With DFT (r2SCAN), we obtain for Nb<sub>4</sub>N<sub>5</sub> [No. 87] a weighted surface energy of the Wulff shape of 1.40 J m⁻², a fraction of the Wulff shape covered by the predominant {hkl} family of 64 %, an equilibrium morphology flatness of 1.04, an elongation of the crystal's equilibrium form of 1, a particle sphericity from the Wulff construction of 0.82 and an E<sub>form</sub> (5 nm NP) of -1.089 eV per atom. With DFT (r2SCAN), we obtain for ScFe<sub>4</sub>B [No. 191] (elements: metals) a lowest E<sub>f</sub> (antisite pair) of 2.48 eV. Calculations on Rb<sub>2</sub>TiO<sub>3</sub> [No. 64] with DFT (r2SCAN) yield a volume of 19.9 Å3/atom. With band alignment in G0W0 (on r²SCAN's bands), we obtain for the (100) surface of K2SrO2 [Pbcn] a G0W0 ionization potential of the most stable surface of 4.34 eV and an E<sub>vac</sub> − E<sub>CBM</sub> (G_0W_0) of 0.38 eV. With DFT (r2SCAN), we obtain for Ba<sub>4</sub>La<sub>16</sub>Ni<sub>20</sub>Sn<sub>37</sub>Sb<sub>3</sub> [No. 8] a volume of 24.1 Å3/atom. Calculations on a (0 0 1) slab of Ba<sub>24</sub>IrO(BO<sub>2</sub>)(BO<sub>3</sub>)<sub>7</sub>P<sub>7</sub> [No. 8] with DFT (r2SCAN) (remark: may be polar) yield a surface energy σ of 0.63 J m⁻². Calculations on ReIr [P-6m2] with DFT (r2SCAN) yield an enthalpy of formation of -0.21 eV per atom. With r²SCAN+rVV10, we obtain for KYSe<sub>2</sub> [No. 166] a volume of 28.6 Å3/atom. With r²SCAN+rVV10, we obtain for NaSnN [No. 160] a D<sub>calc</sub> of 4.98 g/cc, a formation energy ΔE<sub>cp</sub> relative to the most competing phases of 13 meV/atom and a cohesive energy of 3.35 eV per atom. With DFT (r2SCAN), we obtain for Cu5Ga2Al3O10 [C2/m] a volume of 10.3 Å3/atom. Calculations on KBa<sub>3</sub>TaO<sub>6</sub> [No. 167] (elements: metals) with DFT (r2SCAN) yield a lowest E<sub>f</sub> (antisite pair) of 0.73 eV. With DFT (r2SCAN), we obtain for an interstitial N atom (N<sub>i</sub>) in Ni<sub>20</sub>InSn<sub>2</sub>B<sub>6</sub> [No. 225] a binding energy of a single interstitial N atom of -1.81 eV, a lattice volume expansion due to a single nitrogen interstitial of 11.8 Å³ and a N-induced change in net cell magnetic moment (one atom added) of 0.00 μB. Calculations on Zn<sub>5</sub>Ti<sub>4</sub>Ta<sub>2</sub>O<sub>18</sub> [No. 148] with r²SCANh yield a volume of 10.6 Å3/atom. With DFT (r2SCAN), we obtain for Cu<sub>15</sub>O<sub>8</sub> [No. 166] an incompressibility of 80 GPa. With DFT (r2SCAN), we obtain for BaTbPt<sub>4</sub> [No. 216] a G of 46 GPa and a Young's modulus of elasticity of 126 GPa. With r²SCAN+rVV10, we obtain for CaCdSe<sub>2</sub> [No. 141] an enthalpy of formation of -1.48 eV per atom. With r²SCAN+rVV10, we obtain for Ba<sub>2</sub>H<sub>3</sub>(OH) [No. 11] a net magnetization of 0.00 μB/atom. With DFT (r2SCAN), we obtain for Li<sub>13</sub>InNb<sub>14</sub>O<sub>28</sub> [No. 146] an enthalpy of formation of -2.48 eV per atom. Calculations on SnVO<sub>3</sub>(PO<sub>4</sub>) [No. 2] with r²SCAN+rVV10 yield a D<sub>calc</sub> of 3.46 g/cc, a formation energy ΔE<sub>cp</sub> relative to the most competing phases of 12 meV/atom and a cohesive energy of 5.50 eV per atom. With DFT (r2SCAN), we obtain for Ba<sub>21</sub>OSe<sub>6</sub>S<sub>8</sub>F<sub>12</sub> [No. 162] a G of 24 GPa. Calculations on Ca2BiI [R-3m] with a search for surface states (r²SCAN+rVV10) (remark: may differ on a face or cut of like energy; a narrow gap among heavy atoms, without spin-orbit coupling) yield a calculated combined extension of occupied and unoccupied surface states into the gap of 0.00 eV, a calculated energy by which filled surface states extend into the bandgap of 0.00 eV and a calculated intrusion of empty surface bands into the bulk gap of 0.00 eV. With PET-MAD, we obtain for a (0 0 1) slab of CdIn<sub>39</sub>Bi<sub>39</sub>O [No. 6] a MLIP molecular adsorption energy of H<sub>2</sub>O (MLIP-relaxed structures) of -0.51 eV. With DFT (PBEsol), we obtain for rhombohedral LaAlO<sub>3</sub> [No. 167] a net magnetization of 0.00 μB/atom. Calculations on Ag<sub>2</sub>HgGeSe<sub>3</sub>S [No. 8] with r²SCAN+rVV10 yield an enthalpy of formation of -0.23 eV per atom.